formula & space group & case & theory & remark & calculated band gap [eV] & lab value \\
\hline
TiSn2S2Se4 & No. 12 & freestanding sheet, 1 ML & r2SCAN+SOC & - & 0.25 & - \\
CoAlCl6 & C2 & sheet, 3 layers & GW (G0W0@r2SCAN) & - & 4.25 & - \\
intermetallic MnCo2Ga3(110) surface & No. 123 & slab thickness = 7.8 Å & DFT (r2SCAN) & doubtful & 0.00 & - \\
calcium (Ca) & - & (0001) thin film, thickness ~13 Å, La replacing the outermost Ca atoms & WC & - & 0.00 & - \\
strontium gold phosphide SrAuP & No. 198 & (001) slab, slab thickness = 9.8 Å & HISS & - & 0.74 & - \\
CaScTaIr2 & I-4m2 & (100) surface, 6.5 Å film & HSE12s & - & 0.00 & - \\
titanium manganese rhodium germanide TiMnRhGe & - & (110) thin film, thickness ~13 Å, Pb replacing the outermost Ge atoms & GAM & - & 0.00 & - \\
intermetallic YZnGa3(100) surface & No. 107 & slab thickness = 12.5 Å & hybrid DFT (HSE06) & - & 0.00 & - \\
calcium magnesium germanide CaMgGe & No. 62 & (100) slab, slab thickness = 14.8 Å & MS-PBEl & - & 0.19 & - \\
intermetallic FeCo5Ni2(100) surface & No. 139 & slab thickness = 5.2 Å & WC & - & 0.00 & - \\
YPt2In & P21/m & (010) surface, 10.9 Å film & r2SCAN+SOC & - & 0.00 & - \\
silver fluoride Ag5F6 & No. 12 & (010) slab, slab thickness = 9.7 Å & hybrid DFT (HSE06) & - & 0.00 & - \\
manganese gallium silicide Mn2Ga2Si & - & (0001) thin film, ~10 Å thick, indexed on the ordered crystal's axes & DFT (PBEsol) & - & 0.00 & - \\
magnesium sulfate (MgSO4) & No. 141 & (110) slab, slab thickness = 7.0 Å & DFT (PBEsol) & - & 5.09 & - \\
BaYNO & Pca21 & (100) surface, 10.7 Å film & hybrid DFT (HSE06) & - & 1.90 & - \\
intermetallic Pd2Ni3(10-11) surface & No. 166 & slab thickness = 4.5 Å & PBEsol+DMFT & - & 0.00 & - \\
Nb2C & Pnma & (010) surface, 7.7 Å film & DFT (PBEsol) & - & 0.00 & bulk NbC0.5 (alloy, orthorhombic): band gap = 0 eV (a metal, no gap) \\
intermetallic Ca2AgGa5 & No. 63 & - & HISS & - & 0.00 & - \\
GeAsSe & C2/m & sheet, 1 layer & DFT (LDA) & - & 0.43 & - \\
potassium thallium oxide KTlO & No. 12 & (010) slab, slab thickness = 5.4 Å & DFT (r2SCAN) & - & 1.08 & - \\
BiSO3F(001) surface & No. 11 & slab thickness = 12.9 Å & DFT (PBEsol) & - & 2.61 & - \\
KFeAgF6 & C2 & (100) surface, 11.8 Å film & HSE12 & - & 3.09 & - \\
Cd3Hg2Se2S3 & No. 44 & - & DFT (r2SCAN) & - & 0.51 & - \\
InAl2N3 & Imm2 & (100) surface, 9.6 Å film & TM & - & 1.44 & - \\